At the MACE-MPA-0 (machine-learned potential) level, Lu1 O3 Y1 (R-3c, #167) shows a volume of 14.1 Å³/atom.